formula; symmetry; case; functional; remark; result
reaction Ru(Me-amd)2(CO)2* → Ru(Me-amd)(CO)2* + Me-amd* on Al-terminated RuAl(100) precovered with 22.3 Ru per nm²; -; 1.61 nm² cell, Me-amd: N,N'-dimethylacetamidinate; r2SCAN+rVV10//rev-vdW-DF2; "the same calculation in rev-vdW-DF2 missed its lab check on clean surfaces' barriers; may include the slab's own magnetism; an adsorbed state may be short-lived; the surface itself rearranges; the layer rearranges into a higher form than its reference, and a lower one may exist; the search may have missed a lower arrangement of the layer; no saddle, as the path falls straight to the products"; energy of the highest point on the proposed path relative to the adsorbed reactant 0.18 eV
monoclinic gallium oxide; -; (Hf_Ga + Li_Ga) complex, charge 0, spin 1/2, on the Ga site with 6 O at a mean 2.00 Å and the Ga site with 6 O at a mean 2.00 Å, about C1 symmetry, nucleus: Li with 6 O at 1.98 to 2.15 Å, part of the defect, 2.13 Å from the atom with the most spin; HSE06 hybrid DFT; -; "a_iso(⁷Li) -1.61 MHz; axial component b of the ⁷Li hyperfine tensor (A∥ = A_iso + 2b) 2.58 MHz; ⁷Li quadrupolar coupling constant CQ 0.14 MHz; spin-up minus spin-down electron count in the atom's Voronoi cell -0.001 electrons"
Mo (molybdenum); #229; solute Au on the (110) surface, Au terrace adatom, non-reconstructed (5 4 -1) slab, steps ∥ [1-11], 11.5 Å terraces, 8.1 Å of step per adatom; GGA-PBEsol; -; "height relative to the unrelaxed terrace 1.99 Å; shortest gold-molybdenum distance 2.65 Å"
ZrCl4 adsorbed on fluorinated anatase TiO2(001), with 4.7 terminal F per nm²; -; coverage 0.78 per nm², intact; r2SCAN+rVV10; the real surface's reconstruction is left out; "shortest Cl_ads–Ti_surf bond distance 2.42 Å; shortest Zr_ads–O_surf bond distance 2.11 Å; largest Δr(Zr–Cl) upon adsorption 0.312 Å"
V_O–2F complex near the Al2O3/As-terminated GaAs(001) interface; -; 1.8 Å deep in a-Al2O3 from interface 1 (top As-terminated (001) surface of GaAs); r2SCAN meta-GGA; "one site in one model; not checked against measurements"; "total detachment energy of 2 F to free atoms at unchanged charge state 0 11.92 eV; energy released on binding 2 free F atoms, EF = E_VBM of GaAs 11.92 eV; binding energy vs. 2 free F atoms (bound if > 0), Fermi energy at the centre of the GaAs gap 11.92 eV; binding energy relative to 2 atomic F (positive if bound), EF = E_VBM + Eg of GaAs 11.92 eV"
intermediate in the aqueous cleavage of the Si-B bond of SiH2(OH)-BH3⁻ (a cluster model of boron-doped silicon) by OH⁻ with N(CH3)4⁺; -; "3 further explicit waters, etchant at 1 mol/L, its parts already together, direct path with no adduct; at this point: with the bond whole"; B3LYP-D4/C-PCM; -; r(Si–B_leaving) 2.415 Å
gaseous GeHF; -; name: fluorogermylene; G0W0@ωB97X-D3(BJ)//ωB97X-D3(BJ); -; "binding energy of occupied level 1 counted down from the HOMO, degenerate levels counted once 10.0 eV; binding energy of occupied level 2 counted down from the HOMO, degenerate levels counted once 14.1 eV; binding energy of occupied level 3 counted down from the HOMO, degenerate levels counted once 14.6 eV; binding energy of occupied level 4 counted down from the HOMO, degenerate levels counted once 14.9 eV; binding energy of occupied level 5 counted down from the HOMO, degenerate levels counted once 18.2 eV"
Si0.5Ge0.5(100)-(2×1) with one H per dimer atom and 4.9 F per nm² substituted for H; -; recoil ejection of F from the surface, kick along the outward normal to the F atom, which has 1 F-Si bond to the surface and is outermost, 1.22 nm² cell at 0 K, one trajectory after a recoil of 5.167 eV, the departing fragment being the kicked atoms with any ligands that hung on them, less any that have broken away; r2SCAN molecular dynamics; may be off, as the trajectory didn't conserve energy well; "retarding force on the leaving fragment at 7.72 fs 3.69 eV/Å; retarding force on the leaving fragment at 16.59 fs 4.20 eV/Å; retarding force on the leaving fragment at 48.09 fs -8.57 eV/Å; retarding force on the leaving fragment at 67.59 fs 3.89 eV/Å; retarding force on the leaving fragment at 193.59 fs 2.61 eV/Å"